Computed values

crystal & space group & functional & remark & ΔEf [eV atom⁻¹] \\
\hline
trigonal Ga₂LaSi₂ & P3̄m1 & GGA-PBEsol & - & -0.4 \\
AgAu2Ge & Cmcm & r2SCAN-L & doubtful: it includes the strain energy of another functional's geometry & 0.1 \\
cubic ZrSr₆O₈ & Fm3̄m & MACE-MPA-0 (machine-learned potential) & - & -3.0 \\
tetragonal In₅Zr₄Sc & P4/mmm & LDA & doubtful: it includes the strain energy of another functional's geometry & -0.4 \\